DFT results

Ca2RuO5 in P-1 by r2SCAN meta-GGA → net moment 0.0 μB per atom
Br3Cl4Sb in C2/m by optB86b-vdW → net moment 0.0 μB per atom
AlBiGaLiMgPb in Pm by r2SCAN meta-GGA → density 6.18 g/cm³, energy above competing phases 48 meV/atom, cohesive energy 2.69 eV/atom, states at Fermi level 0.22 per eV per atom
In3O6Y in P1 by r2SCAN meta-GGA → density 6.48 g/cm³, energy above competing phases 19 meV/atom, cohesive energy 5.17 eV/atom
La2NiS6Zn in Pc by r2SCAN+rVV10 → largest atomic moment 0.70 μB, magnetisation 0.00 T, size of the spin polarisation at Fermi level 0.00 %
Cu3SSe3Ta in R3m by r2SCAN meta-GGA → volume 22 Å³ per atom
Mg4O5Sr in P21/m by r2SCAN meta-GGA → density 3.91 g/cm³, energy above competing phases 79 meV/atom, cohesive energy 5.18 eV/atom
Ba2Sb2Te5 in Pnnm by r2SCAN meta-GGA → energy of formation -1.0 eV per atom
CaHfGe2 in P21/m by r2SCAN meta-GGA → density 7.18 g/cm³, energy above competing phases 37 meV/atom, cohesive energy 4.74 eV/atom, states at Fermi level 0.27 per eV per atom
NbMoMn3P5 in Pnnm by r2SCAN+rVV10 → density 5.82 g/cm³, energy above competing phases 12 meV/atom, cohesive energy 4.80 eV/atom, states at Fermi level 0.38 per eV per atom
BLi5O4 in Pbca by r2SCAN meta-GGA → theoretical band gap 6.6 eV
Mn2Sn in Fm-3m by r2SCAN+rVV10 → largest atomic moment 4.21 μB, magnetisation 0.00 T, lead of parallel spins over the best other order -198 meV per magnetic atom [measured: Mn2Sn (P63/mmc): saturation magnetisation 0.59 T (at liquid air temperature)]